DFT results

Compound  Space group  System  Method  Remark  Volume [Å³ per atom]
CoAl2Sn2  C2/m  -  DFT (PBEsol)  -  18.7
FeCo$_3$Pd$_4$Ni$_6$  Pm, monoclinic  -  r²SCAN+rVV10  -  12.0
Co$_5$Al$_4$Ge  P4/mmm, tetragonal  -  PET-OMat-S (machine-learned potential)  -  11.7
GeAs$_2$Te$_4$  R$\bar{3}$m, rhombohedral  ε_[11$\bar{2}$0] = +1%, uniaxial  rev-vdW-DF2  -  27.9
CdHgZn$_3$Se$_5$  Imm2, orthorhombic  -  Stillinger-Weber (force field)  -  24.7
Li$_2$ReBr$_6$  P$\bar{3}$1m, trigonal  -  rVV10  not the ground state  25.8
KLiPb$_2$S$_3$  Cm, monoclinic  -  HSE12s+SOC  -  31.5
Pb$_3$Cd$_3$S$_2$Se$_4$  P$\bar{3}$m1, trigonal  -  r2SCAN meta-GGA  -  25.2